Calculated properties

ordered Ge₀.₇₅Si₀.₂₅O₂ (P2, no. 3) by PBE -> a-axis lattice constant 4.309 Å, cell parameter along the b axis 5.331 Å, unit-cell parameter c 4.760 Å, density 5.680 g/cm^3, average nearest-neighbour interatomic distance 1.841 Å, conventional unit cell angle β 90.73 °
PbGeSi4N8 (F-43m) by B3LYP -> theoretical direct band gap 3.726 eV
Zn3VN3 (P63/mmc) by WC -> effective mass of electrons 0.16 m0
rock-salt HgTe by PBEsol -> formation energy per atom -0.1 eV atom⁻¹; vs measured: HgTe (F-43m): formation enthalpy = -33.9 kJ/mol (298 K)
ordered Sc₀.₅In₀.₅N (R3̄m, no. 166), +3% biaxial strain in the (10-10) plane by PET-OMAD-S+D3(BJ) (machine-learned potential) (remark: without LO-TO splitting) -> highest Γ-point phonon frequency 570 cm^-1
CoRh (P6̄m2, no. 187) by SevenNet-0 (machine-learned potential) (remark: without LO-TO splitting) -> highest Γ-point phonon frequency 260 cm^-1
HfMoZrTiO₈ (P2, no. 3) by r²SCAN -> magnetic moment 0.2 μ_B/atom
NaLi₂Mn₆O₁₂ (P3̄, no. 147) by r²SCAN -> magnetic moment 1.0 μ_B/atom
Cd₂ZnSe₃ (I4̄m2, no. 119) by PBE+D3(BJ) -> formation energy per atom -0.6 eV atom⁻¹
ZrNb₅ (P2/m, no. 10) by PBE -> a-axis lattice constant 2.940 Å, cell parameter along the b axis 4.677 Å, unit-cell parameter c 8.234 Å, density 8.150 g/cm^3, average nearest-neighbour interatomic distance 2.842 Å, conventional unit cell angle β 90.50 °
BaAl₂HfO₆ (P4/mmm, no. 123), at 6 GPa by mBJ -> harmonic mean of the directional hole effective masses 2.422 m0
Cs₂MnNiI₆ (P3̄m1, no. 164), -3.6% uniaxial strain along [1-100] by PBE -> a-axis lattice constant 8.093 Å, unit-cell parameter c 6.902 Å, density 4.719 g/cm^3, average nearest-neighbour interatomic distance 3.044 Å, shortest Mn–neighbor distance in the first coordination shell 2.863 Å, longest Mn–neighbour distance in the first coordination sphere 2.887 Å
rutile SnO2 (P42/mnm) by PW91 -> theoretical direct band gap 0.665 eV; vs measured: band gap = 3.47 eV (298 K)
SrSnO₃ (Pm3̄m, no. 221), at 20 GPa by PBE -> theoretical band-gap energy 2.4 eV; vs measured: SrSnO3 (Pnma) at ambient pressure: band gap = 3.93 eV
Y₂InN₃ (P3̄m1, no. 164), +1% uniaxial strain along [0001] by HSE06@PBE -> theoretical band-gap energy 1.7 eV
Zr₃VC₄ (Pm3̄m, no. 221), on the lattice of Zr3TaC4 by PBEsol -> B_0 214 GPa
Li2N3 (C2/m) by HSE06 -> theoretical band-gap energy 0.0 eV
ordered Cd₀.₅Hg₀.₅Se (P4̄m2, no. 115) by PET-OMat-S (machine-learned potential) -> Voigt–Reuss–Hill shear modulus 14.09 GPa, isotropic Young's modulus in the Voigt–Reuss–Hill (VRH) scheme 38.05 GPa, c11 66.13 GPa, c12 23.82 GPa, c13 37.12 GPa, c33 52.51 GPa
HfSe₂, 2D sheet, +4% biaxial strain in its plane by HSE06 -> theoretical band-gap energy 1.7 eV
BaPbSn₂O₆ (P4/mmm, no. 123), +0.8% biaxial strain in the (001) plane by SevenNet-0 (machine-learned potential) -> strain-induced change in total energy 1.651 meV atom⁻¹, average in-plane normal stress (+ tensile, − compressive) 2.256 GPa
LaRh₂As₂ (P4/nmm, no. 129), +1.5% biaxial strain in the (001) plane by vdW-DF -> electronic density of states near the Fermi level (within about 0.2 eV) 0.854 states/eV per atom, strain-induced change in total energy 3.181 meV atom⁻¹, average in-plane normal stress (+ tensile, − compressive) 1.499 GPa
TiSnS₄, 2D sheet, on the lattice of HfSnS4 by PBE -> theoretical band-gap energy 0.3 eV
ordered Ge₀.₅Si₂.₅N₄ (Pm, no. 6), +1.6% biaxial strain in the (001) plane by HSE06@PBE -> theoretical direct band gap 5.583 eV
W₂Co₃Ag (R3̄m, no. 166) by MACE-MPA-0 (machine-learned potential) -> B_0 235 GPa